Q: What does r²SCAN give for CdAg₃ [I4/mmm, tetragonal]?
A: The D_calc is 10.09 g/cm³, the E_hull (compound itself excluded from the hull) is -4 meV per atom, the E_coh is 2.47 eV/atom and the DOS at EF is 0.26 per eV per atom.

Q: What does r²SCAN give for AlCu₄ [P2₁3, cubic]?
A: The D_calc is 7.66 g/cm³, the E_hull (compound itself excluded from the hull) is 39 meV per atom, the E_coh is 3.96 eV/atom and the DOS at EF is 0.26 per eV per atom.

Task: estimate the r²SCAN+rVV10 result for WSn₃O₆ [P6₃, hexagonal].
Answer: D_calc 6.13 g/cm³, E_hull (compound itself excluded from the hull) 93 meV per atom and E_coh 5.33 eV/atom

Task: estimate the r²SCAN+rVV10 result for L10 PtNi [P4/mmm, tetragonal].
Answer: D_calc 16.25 g/cm³, E_hull (compound itself excluded from the hull) -14 meV per atom, E_coh 5.64 eV/atom and DOS at EF 1.00 per eV per atom

Task: estimate the GGA-PBEsol result for fcc copper.
Answer: D_calc 9.33 g/cm³, E_hull (compound itself excluded from the hull) 0 meV per atom and DOS at EF 0.30 per eV per atom
In the lab, Cu (Fm-3m) shows a density of 8.92 g/cm³ (fcc, 298 K).

Task: estimate the PBE0 result for Dy2SiO5 [C2/c].
Answer: D_calc 6.70 g/cm³ and E_hull (compound itself excluded from the hull) -36 meV per atom

Q: What does r²SCAN+rVV10 give for InBi₂Se₄ [R3̄m, rhombohedral]?
A: The D_calc is 7.27 g/cm³, the E_hull (compound itself excluded from the hull) is 65 meV per atom, the E_coh is 3.09 eV/atom and the DOS at EF is 0.85 per eV per atom.

Q: What does r²SCAN give for InRhHo₄ [F4̄3m, cubic]?
A: The D_calc is 9.41 g/cm³, the E_hull (compound itself excluded from the hull) is -12 meV per atom and the DOS at EF is 0.44 per eV per atom.

Q: What does r²SCAN give for RaAlBO₃F₂ [P6̄2c, hexagonal]?
A: The D_calc is 5.68 g/cm³, the E_hull (compound itself excluded from the hull) is -31 meV per atom and the E_coh is 6.12 eV/atom.

Task: estimate the optB86b-vdW result for SnHo₃Te₂ [C2/m, monoclinic].
Answer: D_calc 8.38 g/cm³, E_hull (compound itself excluded from the hull) -10 meV per atom and DOS at EF 0.32 per eV per atom

Task: estimate the r²SCAN+rVV10 result for Sn₃Hf₅ [P6₃/mcm, hexagonal].
Answer: D_calc 12.01 g/cm³, E_hull (compound itself excluded from the hull) -25 meV per atom, E_coh 5.95 eV/atom and DOS at EF 0.45 per eV per atom

Q: What does r²SCAN give for ZnCdMg₁₄O₁₆ [P4/mmm, tetragonal]?
A: The D_calc is 4.17 g/cm³, the E_hull (compound itself excluded from the hull) is 37 meV per atom and the E_coh is 4.99 eV/atom.

Q: What does r²SCAN+rVV10 give for Cd₂SiS₄ [I4̄2m, tetragonal]?
A: The D_calc is 3.73 g/cm³, the E_hull (compound itself excluded from the hull) is 7 meV per atom and the E_coh is 3.61 eV/atom.

Task: estimate the r²SCAN+U result for Ruddlesden–Popper TiLaNaO₄.
Answer: D_calc 4.90 g/cm³

Q: What does r²SCAN give for Nb₂ZrC₃ [P3̄m1, trigonal]?
A: The D_calc is 7.34 g/cm³, the E_hull (compound itself excluded from the hull) is 6 meV per atom, the E_coh is 7.68 eV/atom and the DOS at EF is 0.28 per eV per atom.

Task: estimate the r²SCAN+U result for Dy2NiMnO6 [P21/c].
Answer: D_calc 8.22 g/cm³ and E_hull (compound itself excluded from the hull) -43 meV per atom